CeFeGe3 (space group I4mm) (+2% uniaxial strain along [001]) was studied in WC, where its calculated band gap equals 0.0 eV. When unstrained CeFeGe3 (BaNiSn3 type, I4mm) is measured, the band gap is 0 eV (a metal, no gap). I$_{8}$BrCl$_{3}$ (space group P1, triclinic) (biaxially strained by -1.5% in the (100) plane) was studied in DD-r2SCANH, where its calculated band gap equals 2.6 eV. Ca$_{3}$AuAl$_{3}$Ge$_{2}$ (space group P$\bar{6}$2m, hexagonal) was studied in DFT-r2SCAN, where its calculated band gap equals 0.0 eV. Within HISS, GaBNSb (space group Cm, monoclinic) is found to have a calculated band gap of 0.0 eV. Ga$_{4}$BSb$_{5}$ (space group I$\bar{4}$, tetragonal) was studied in DFT (LDA), where its calculated band gap equals 0.3 eV. Within DFT-PBEsol, TiMo$_{2}$Pt (space group Ama2, orthorhombic) is found to have a calculated band gap of 0.0 eV. Pb$_{3}$ZnSTe$_{3}$ (space group R3m, rhombohedral) was studied in r2SCAN0 (remark: doubtful: this method may have relaxed the cell to another structure than the given one), where its calculated band gap equals 1.4 eV. ScHfTi$_{2}$C$_{4}$ (space group P2/m, monoclinic) was studied in DFT-r2SCAN, where its calculated band gap equals 0.0 eV. Within RS-DDH, CaBiAsO6 (space group P312) (+0.5% biaxial strain in the (11-20) plane) is found to have a calculated band gap of 4.0 eV. Within DFT-HSE06, Ge5SSeTe3 (space group Cm) ((001) biaxial strain, ε = +2%) is found to have a calculated band gap of 0.6 eV. Within vdW-DF-cx, Mn$_{3}$FeNi$_{2}$ (space group P4/mmm, tetragonal) (biaxially strained by +3% in the (110) plane) is found to have a calculated band gap of 0.0 eV. NaSe (space group C2/m, monoclinic) was studied in rMGGAC, where its calculated band gap equals 1.6 eV. Within HISS, Zr$_{3}$C (space group Immm, orthorhombic) (constrained to the Ti$_{3}$C lattice) is found to have a calculated band gap of 0.0 eV. Within HISS, B2 MnPd (space group Pm-3m) (-1% biaxial strain in the (110) plane) (remark: not the ground state) is found to have a calculated band gap of 0.0 eV. In the lab, unstrained MnPd (P4/mmm) shows a band gap of 0 eV (metallic, no gap). K$_{6}$PbGeSe$_{6}$ (space group Cm, monoclinic) was studied in PBEsol0, where its calculated band gap equals 2.5 eV. SrZn2O3 (space group Immm) was studied in DD-RSH-CAM, where its calculated band gap equals 4.5 eV.